First-principles data

Within ωB97M-V//ωB97X-D3(BJ), gas-phase cleavage of the parent ion MoCl(CO)⁺ into the fragment ion Mo(CO)⁺ and atomic Cl (remark: not checked against measurements) is found to have a dissociation energy at 0 K of 3.10 eV.

the gas-phase dissociation Mo(iPrCp)2H⁻ → Mo(iPrCp)2 + H⁻ was studied in ωB97M-V//ωB97X-D3(BJ) (remark: not checked against measurements), where its dissociation energy at 0 K equals 2.55 eV.

the gas-phase dissociation GaMe2(OPh)⁻ → GaMe2 + OPh⁻ was studied in ωB97M-V//ωB97X-D3(BJ) (remark: not checked against measurements), where its dissociation energy at 0 K equals 1.67 eV.

F atom loss from gas-phase SbF3⁻ to give SbF2⁻ was studied in ωB97M-V//ωB97X-D3(BJ) (remark: not checked against measurements), where its dissociation energy at 0 K equals 4.55 eV.

the gas-phase unimolecular decomposition of the Mo(C6H6)(CO)2 cation to the Mo(C6H6)(CO) cation and neutral CO was studied in ωB97M-V//ωB97X-D3(BJ) (remark: not checked against measurements; far from the other functionals), where its dissociation energy at 0 K equals 1.53 eV.

the gas-phase dissociation GeH3(OSiMe3)⁺ → GeH2(OSiMe3)⁺ + H was studied in ωB97M-V//ωB97X-D3(BJ) (remark: not checked against measurements), where its dissociation energy at 0 K equals 1.43 eV.

the gas-phase dissociation W(O)H2⁺ → W(O)H + H⁺ was studied in ωB97M-V//ωB97X-D3(BJ) (remark: not checked against measurements), where its dissociation energy at 0 K equals 8.36 eV.

Within ωB97M-V//ωB97X-D3(BJ), gas-phase cleavage of the parent ion SeHCl⁺ into the fragment ion SeH⁺ and atomic Cl (remark: not checked against measurements) is found to have a dissociation energy at 0 K of 2.83 eV.

the gas-phase dissociation AsH2(NEtMe)⁻ → AsH(NEtMe) + H⁻ was studied in ωB97M-V//ωB97X-D3(BJ) (remark: not checked against measurements; the ion is at best metastable), where its dissociation energy at 0 K equals 1.36 eV.

Within ωB97M-V//ωB97X-D3(BJ), the gas-phase dissociation SiF4(NHMe2)⁺ (in loosely held pieces) → SiF4 + HNMe2⁺ (remark: not checked against measurements) is found to have a dissociation energy at 0 K of 0.22 eV.

the gas-phase dissociation Rh(O2CH)2⁻ → Rh(O2CH) + O2CH⁻ was studied in ωB97M-V//ωB97X-D3(BJ) (remark: not checked against measurements), where its dissociation energy at 0 K equals 2.46 eV.

Within ωB97M-V//ωB97X-D3(BJ), the gas-phase reaction In(O2CH)3⁻ → In(O2CH)2⁻ + O2CH (remark: not checked against measurements) is found to have a dissociation energy at 0 K of 2.62 eV.

the gas-phase dissociation n-Si4H10⁺ → SiH3SiH2SiH2⁺ + SiH3 (parent molecule: tetrasilane) was studied in ωB97M-V//ωB97X-D3(BJ) (remark: not checked against measurements), where its dissociation energy at 0 K equals 1.22 eV.

Within ωB97M-V//ωB97X-D3(BJ), the gas-phase dissociation SnMe2Br⁺ → SnMe2⁺ + Br (remark: not checked against measurements) is found to have a dissociation energy at 0 K of 3.13 eV.

Within ωB97M-V//ωB97X-D3(BJ), the gas-phase dissociation MoO(NMe2)⁺ → MoO⁺ + NMe2 (remark: not checked against measurements; a ground state's spin is unsure) is found to have a dissociation energy at 0 K of 3.99 eV.

Within ωB97M-V//ωB97X-D3(BJ), the gas-phase dissociation SiH2(OtBu)⁺ → SiH(OtBu)⁺ + H (remark: not checked against measurements) is found to have a dissociation energy at 0 K of 3.70 eV.

Within ωB97M-V//ωB97X-D3(BJ), the gas-phase dissociation SnF4(AsH3)⁺ (in loosely held pieces) → SnF3(AsH3) + F⁺ (remark: not checked against measurements) is found to have a dissociation energy at 0 K of 12.31 eV.

the dissociation of rearranged HfH3(SH)⁺ into HfH2(SH) and H⁺ in the gas phase was studied in ωB97M-V//ωB97X-D3(BJ) (remark: not checked against measurements), where its dissociation energy at 0 K equals 7.91 eV.

Within ωB97M-V//ωB97X-D3(BJ), the gas-phase dissociation ZnEt(tBu)⁻ → Zn(tBu)⁻ + C2H5 (remark: not checked against measurements; the ion is at best metastable) is found to have a dissociation energy at 0 K of 1.46 eV.

Within ωB97M-V//ωB97X-D3(BJ), the gas-phase dissociation IrMeCl⁺ → IrCl⁺ + CH3 (remark: not checked against measurements) is found to have a dissociation energy at 0 K of 2.99 eV.

Within ωB97M-V//ωB97X-D3(BJ), the gas-phase dissociation YCl2(OiPr)⁻ → YCl2⁻ + OiPr (remark: not checked against measurements) is found to have a dissociation energy at 0 K of 4.55 eV.

the gas-phase dissociation SiMe3F⁺ → SiMe3 + F⁺ was studied in ωB97M-V//ωB97X-D3(BJ) (remark: not checked against measurements), where its dissociation energy at 0 K equals 14.53 eV.

Within ωB97M-V//ωB97X-D3(BJ), the gas-phase dissociation Sn(OMe)4⁺ → Sn(OMe)3⁺ + OCH3 (remark: not checked against measurements) is found to have a dissociation energy at 0 K of 1.40 eV.

the dissociation of gaseous SiHFBrI⁺ into SiHBrI and F⁺ was studied in ωB97M-V//ωB97X-D3(BJ) (remark: not checked against measurements), where its dissociation energy at 0 K equals 13.99 eV.

the gas-phase dissociation Rh(C5Me5)(C2H4)⁺ → Rh(C2H4)⁺ + C5Me5 was studied in ωB97M-V//ωB97X-D3(BJ) (remark: not checked against measurements), where its dissociation energy at 0 K equals 4.24 eV.

the dissociation of gaseous SiCl3(OAc)⁺ into SiCl2(OAc) and Cl⁺ was studied in ωB97M-V//ωB97X-D3(BJ) (remark: not checked against measurements), where its dissociation energy at 0 K equals 7.63 eV.

Within ωB97M-V//ωB97X-D3(BJ), the dissociation of rearranged CrI2⁺ into CrI⁺ and I in the gas phase (remark: not checked against measurements; includes a large, rough spin-orbit shift) is found to have a dissociation energy at 0 K of 1.35 eV.

Within ωB97M-V//ωB97X-D3(BJ), the gas-phase reaction MoF5(NCO)⁻ → MoF5⁻ + NCO (remark: not checked against measurements; far from the other functionals; a structure keeps a stray imaginary mode) is found to have a dissociation energy at 0 K of 3.28 eV.

the gas-phase dissociation ZrCl(NMe2)2⁻ → ZrCl(NMe2) + NMe2⁻ was studied in ωB97M-V//ωB97X-D3(BJ) (remark: not checked against measurements; a ground state's spin is unsure), where its dissociation energy at 0 K equals 3.97 eV.

Within ωB97M-V//ωB97X-D3(BJ), the gas-phase dissociation SnCl3(OH)⁺ → SnCl2(OH) + Cl⁺ (remark: not checked against measurements) is found to have a dissociation energy at 0 K of 5.51 eV.

Within ωB97M-V//ωB97X-D3(BJ), the gas-phase dissociation MoCl3(OiPr)⁺ → MoCl3⁺ + OiPr (remark: not checked against measurements) is found to have a dissociation energy at 0 K of 4.46 eV.

Within ωB97M-V//ωB97X-D3(BJ), the gas-phase dissociation Ta(NtBu)H3⁺ (rearranged) → TaH3 + NtBu⁺ (rearranged) (remark: not checked against measurements; unsure, as CCSD(T) disagrees) is found to have a dissociation energy at 0 K of 4.50 eV.